First-principles data

| crystal | system | theory | remark | result |
|---|---|---|---|---|
| methylated amorphous SiO2 with 2.8 Si-CH3/nm² and 1.4 OH/nm² (model of SiOCH) | reaction O-H* + PH2(tBu) → O-PH(tBu)* + H2 (PH2(tBu) = (tert-butyl)phosphine), 10 Pa gas pressure, 1.45 nm² cell | transition-state theory on HSE06-D3(BJ)//r2SCAN+rVV10 | r2SCAN+rVV10 missed its lab check on sticking probabilities; one patch of a glass that a learned potential made; the slab may have a lower form; with estimated vibrations | log10 of the net rate per site in s⁻¹ at 150 °C, ignoring competing reactions -28.0; log10 of the net rate per site in s⁻¹ at 250 °C, ignoring competing reactions -22.9; log10 of the net rate per site in s⁻¹ at 350 °C, ignoring competing reactions -19.4; log10 of the net rate per site in s⁻¹ at 450 °C, ignoring competing reactions -16.9 |
| a-Al2O3 (7.2 OH/nm²) | reaction OH* + aniline → NHPh* + H2O, 10 Pa gas pressure, 1.11 nm² cell | transition-state theory on ωB97M-V//r2SCAN+rVV10 | r2SCAN+rVV10 missed its lab check on sticking probabilities; one patch of a glass that a learned potential made; the slab has a lower form | log10 of the net rate per site in s⁻¹ at 150 °C, ignoring competing reactions -6.7; log10 of the net rate per site in s⁻¹ at 250 °C, ignoring competing reactions -3.4; log10 of the net rate per site in s⁻¹ at 350 °C, ignoring competing reactions -2.8; log10 of the net rate per site in s⁻¹ at 450 °C, ignoring competing reactions -2.6 |
| clean W(110) surface | reaction [S]* + Ru(EtCp)2 → EtCp* + [S]Ru(EtCp)* (Ru(EtCp)2 = bis(ethylcyclopentadienyl)ruthenium) at a full inhibitor layer of butanethiol (bound by BuSH → C4H9* + S* + ½ H2; 2.7 per nm²), 10 Pa gas pressure, 1.48 nm² cell | transition-state theory on rev-vdW-DF2//r2SCAN+rVV10 | not checked against measurements; a product has no bond to the surface, and might desorb; an unconfirmed saddle; the product can fall back, so it assumes a further step that takes 1 s; the separated products may be too high; with estimated vibrations | log10 of the net rate per site in s⁻¹ at 150 °C, ignoring competing reactions -30.4; log10 of the net rate per site in s⁻¹ at 250 °C, ignoring competing reactions -27.5; log10 of the net rate per site in s⁻¹ at 350 °C, ignoring competing reactions -25.5 |
| a-HfO2 (6.7 OH/nm²) | reaction Ru(C6H6)(chd) → Ru(C6H6)* + chd (Ru(C6H6)(chd) = (benzene)(1,3-cyclohexadiene)ruthenium), 10 Pa gas pressure, 1.19 nm² cell | transition-state theory on r2SCAN+rVV10 | this method missed its lab check on sticking probabilities; a higher saddle may lie on the way; a lower path may exist; a structure isn't fully relaxed; crowded by its periodic images; one patch of a glass that a learned potential made; the saddle covers only part of the step; the saddle may be that of another motion; with estimated vibrations | log10 of the net rate per site in s⁻¹ at 150 °C, ignoring competing reactions -22.5; log10 of the net rate per site in s⁻¹ at 250 °C, ignoring competing reactions -18.4; log10 of the net rate per site in s⁻¹ at 350 °C, ignoring competing reactions -15.8; log10 of the net rate per site in s⁻¹ at 450 °C, ignoring competing reactions -13.9 |
| NH2/NH-terminated amorphous Si3N4 (4.3 NH2/nm², 4.3 NH/nm²) | reaction MoCl5 → MoCl5* (in which the surface's Si-N bond parts), 10 Pa gas pressure, 1.16 nm² cell | transition-state theory on HSE06-D3(BJ)//r2SCAN+rVV10 | r2SCAN+rVV10 missed its lab check on sticking probabilities; includes a surface proton's move; its edge-sharing tetrahedra may be unusually reactive; one patch of a glass that a learned potential made; the product can fall back, so it assumes a further step that takes 1 s; the slab has a lower form; with estimated vibrations | log10 of the net rate per site in s⁻¹ at 150 °C, ignoring competing reactions -10.8; log10 of the net rate per site in s⁻¹ at 250 °C, ignoring competing reactions -8.7; log10 of the net rate per site in s⁻¹ at 350 °C, ignoring competing reactions -7.3; log10 of the net rate per site in s⁻¹ at 450 °C, ignoring competing reactions -6.3 |
| clean Ru(0001) surface | reaction [C2H3O2]* + HfI4 → I* + [C2H3O2]HfI3* at a full inhibitor layer of acetic acid (bound by AcOH → C2H3O2* + ½ H2; 7.6 per nm²), less one molecule per cell,, 10 Pa gas pressure, 1.57 nm² cell | transition-state theory on r2SCAN+rVV10 | not checked against measurements; a higher saddle may lie on the way; from a constrained structure, not a true saddle; the top may be a constrained point on the way into the layer; with estimated vibrations | log10 of the net rate per site in s⁻¹ at 150 °C, ignoring competing reactions -4.5; log10 of the net rate per site in s⁻¹ at 250 °C, ignoring competing reactions -3.9; log10 of the net rate per site in s⁻¹ at 350 °C, ignoring competing reactions -3.4 |
| bare (100) face of TiN | reaction RuCp2 → C10H9Ru* + H* (by C-H scission, with the H going to the surface's N; RuCp2 = bis(cyclopentadienyl)ruthenium) at a full inhibitor layer of butanethiol (bound by BuSH → C4H9S* + ½ H2; 5.6 per nm²), less one molecule per cell,, 10 Pa gas pressure, 1.78 nm² cell | transition-state theory on optB88-vdW//r2SCAN+rVV10 | not checked against measurements; a higher saddle may lie on the way; an unconfirmed saddle; other bonds change too; the product can fall back, so it assumes a further step that takes 1 s; the reference layer relaxed to a lower form; with estimated vibrations | log10 of the net rate per site in s⁻¹ at 150 °C, ignoring competing reactions -39.8; log10 of the net rate per site in s⁻¹ at 250 °C, ignoring competing reactions -34.6; log10 of the net rate per site in s⁻¹ at 350 °C, ignoring competing reactions -30.9 |
| clean Cu(111) surface | reaction RuCp2 → C10H9Ru* + H* (by C-H scission; RuCp2 = bis(cyclopentadienyl)ruthenium) at a full inhibitor layer of ethanol (bound by EtOH → C2H5O* + ½ H2; 4.7 per nm²), 10 Pa gas pressure, 1.48 nm² cell | transition-state theory on optB88-vdW//r2SCAN+rVV10 | not checked against measurements; an unconfirmed saddle; assumes that the H is carried off; the inhibitors move aside, over an unknown barrier; with estimated vibrations | log10 of the net rate per site in s⁻¹ at 150 °C, ignoring competing reactions -12.5; log10 of the net rate per site in s⁻¹ at 250 °C, ignoring competing reactions -10.1; log10 of the net rate per site in s⁻¹ at 350 °C, ignoring competing reactions -8.4 |